Calculated properties

compound  symmetry  system  method  result
tetragonal ZrZnN$_2$  No. 141  -  DFT-r2SCAN  mass density 6.61 g/cc; decomposition energy (negative if stable) 77 meV/atom; E$_{coh}$ per atom 5.23 eV atom⁻¹
rhombohedral Ti$_2$CN  No. 166  Hf at infinite dilution  DFT-r2SCAN  enthalpy of dissolution per Hf atom -1.79 eV; enthalpy of solution of Hf at saturation 0.43 eV; volume change per Hf solute atom 5.2 Å^3